{"formula": "tetragonal TaPt₉Cu₂", "sg": "P4/mmm", "xc": "r2SCAN meta-GGA", "L* (CIELAB colour)": 86, "color coordinate a*": -3, "yellowness (b*)": 4, "chroma (C*ab)": 5}
{"formula": "hexagonal MgHf₅", "sg": "P6̄2m", "xc": "r2SCAN meta-GGA", "L* (CIELAB colour)": 79, "color coordinate a*": 0.00, "yellowness (b*)": 3, "chroma (C*ab)": 3}
{"formula": "cubic ZrCoRhAl", "sg": "F4̄3m", "xc": "r2SCAN meta-GGA", "L* (CIELAB colour)": 74, "color coordinate a*": -3, "yellowness (b*)": 0.00, "chroma (C*ab)": 3}
{"formula": "tetragonal ScAu₈", "sg": "I4/mmm", "xc": "r2SCAN meta-GGA", "L* (CIELAB colour)": 75, "color coordinate a*": 21, "yellowness (b*)": -1, "chroma (C*ab)": 21}
{"formula": "tetragonal TaCuGa", "sg": "I4/mmm", "xc": "r2SCAN meta-GGA", "L* (CIELAB colour)": 74, "color coordinate a*": -1, "yellowness (b*)": 2, "chroma (C*ab)": 2}
{"formula": "monoclinic Hf₄NiCuP₂", "sg": "Pm", "xc": "r2SCAN meta-GGA", "L* (CIELAB colour)": 70, "color coordinate a*": 2, "yellowness (b*)": 0.00, "chroma (C*ab)": 2}
{"formula": "Ni2IrTe4", "sg": "C2/m", "xc": "r2SCAN meta-GGA", "L* (CIELAB colour)": 78, "color coordinate a*": 1, "yellowness (b*)": 5, "chroma (C*ab)": 5}
{"formula": "rhombohedral La₈P₃Se₅", "sg": "R3̄m", "xc": "r2SCAN+rVV10", "L* (CIELAB colour)": 47, "color coordinate a*": -10, "yellowness (b*)": -16, "chroma (C*ab)": 19}
{"formula": "monoclinic Ca₂Ni₂Ga₃", "sg": "C2/m", "xc": "r2SCAN meta-GGA", "L* (CIELAB colour)": 77, "color coordinate a*": -1, "yellowness (b*)": 2, "chroma (C*ab)": 3}
{"formula": "orthorhombic SrMg₅Si₂", "sg": "Immm", "xc": "r2SCAN meta-GGA", "L* (CIELAB colour)": 80, "color coordinate a*": -2, "yellowness (b*)": 0.00, "chroma (C*ab)": 2}
{"formula": "orthorhombic Mg₂Pt₅Si", "sg": "Pbam", "xc": "r2SCAN meta-GGA", "L* (CIELAB colour)": 84, "color coordinate a*": 0.00, "yellowness (b*)": 4, "chroma (C*ab)": 4}
{"formula": "Sc6RuZn5", "sg": "Cmmm", "xc": "r2SCAN meta-GGA", "L* (CIELAB colour)": 75, "color coordinate a*": -1, "yellowness (b*)": 1, "chroma (C*ab)": 1}
{"formula": "cubic Sc₄P₃", "sg": "I4̄3d", "xc": "r2SCAN meta-GGA", "L* (CIELAB colour)": 67, "color coordinate a*": 2, "yellowness (b*)": -1, "chroma (C*ab)": 2}
{"formula": "rhombohedral Mg₂Ni₃Rh", "sg": "R3̄m", "xc": "r2SCAN meta-GGA", "L* (CIELAB colour)": 84, "color coordinate a*": -1, "yellowness (b*)": 4, "chroma (C*ab)": 4}
{"formula": "Sc2ZrAlO", "sg": "P4/mmm", "xc": "r2SCAN meta-GGA", "L* (CIELAB colour)": 80, "color coordinate a*": -1, "yellowness (b*)": 2, "chroma (C*ab)": 3}
{"formula": "tetragonal La₂Pt₃CuAs₄", "sg": "P4̄m2", "xc": "r2SCAN meta-GGA", "L* (CIELAB colour)": 73, "color coordinate a*": -4, "yellowness (b*)": -3, "chroma (C*ab)": 4}